Simulation summary

Q: What does r²SCAN + defect scattering theory give for the N interstitial complexed with a missing Sc atom in Al2Sc (Fd-3m, No. 227) (remark: not checked against measurements; only metastable, as the same atoms are lower as a pair)?
A: The residual resistivity in the dilute limit is 44.8 μΩ cm per at.%.

Task: estimate the LAK + defect scattering theory result for the O interstitial complexed with a missing Al atom in Al3Nb (I4/mmm, No. 139) (Al(2b) vacancy in the D0₂₂ phase) (remark: not checked against measurements; only the initial slope, as a whole at.% may add far less).
Answer: residual resistivity in the dilute limit (averaged over directions) 592 μΩ cm per at.%

Q: What does r²SCAN + defect scattering theory give for the O interstitial in NiSi (Pnma, No. 62) (one host Ni atom pushed out of its lattice position) (remark: not checked against measurements; less reliable, as a host atom has left its site; another form may be the real one; another form has nearly the same energy)?
A: The residual resistivity in the dilute limit (averaged over directions) is 25.5 μΩ cm per at.%, the residual resistivity in the dilute limit (along a) is 21.5 μΩ cm per at.%, the residual resistivity in the dilute limit (along b) is 24.1 μΩ cm per at.% and the residual resistivity in the dilute limit (along c) is 30.9 μΩ cm per at.%.